compound & system & method & remark & result \\
\hline
non-crystalline HfO2 carrying 6.7 OH per nm² of surface & N atom (bonded to 2 C and Sn; one of 2 alike) of intact adsorbed Sn(NMe2)4, coverage 0.84 per nm² & PBEsol ΔSCF on r2SCAN+rVV10 geometries & its lab check passed, but had no case like this; one small patch, and a learned potential made the glass; at best metastable, as a reacted form is lower; a bond of the surface opens & N 1s BE (vs. E_vac of the adsorbate-free surface, one-point calibration to experiment) 402.65 eV \\
low-cristobalite SiO2 (101) facet terminated by single silanols at 4.9/nm² & surface O atom (bonded to Si, and to Zr of the adsorbate; 0.2 Å below the adsorbate-free surface's top heavy atom) beside the adsorbed product of the step O-H* + ZrCp(NMe2)3 → O-Zr(C5H5)(NMe2)2* + HNMe2, coverage 0.61 per nm² & PBEsol ΔSCF on r2SCAN+rVV10 geometries & its lab check passed, but had no case like this; the product may have lower forms & O 1s BE (vs. E_vac of the adsorbate-free surface, one-point calibration to experiment) 536.42 eV; ΔEB(O 1s) relative to the substrate line -1.52 eV \\
gas-phase NH3⁺ formation via e⁻ + GaH(NH3) → GaH + NH3⁺ + 2e⁻ & - & PBE0-D3(BJ)//ωB97X-D3(BJ) & not checked against measurements & thermochemical reaction threshold ΔE(0 K) 10.45 eV \\
Al-terminated CsCl-type NiAl(100) with 7.6 O atoms per nm², deposited at random and annealed & mean of 2 samples, 131 Å² surface cell & PBEsol + Boltzmann transport & the same calculation in r2SCAN missed its lab check on pure metals & diffuse scattering fraction 1 - p (0 for specular scattering) 0.756; dρ/d(1/t) per surface in the thick-film limit 8.67 μΩ cm nm \\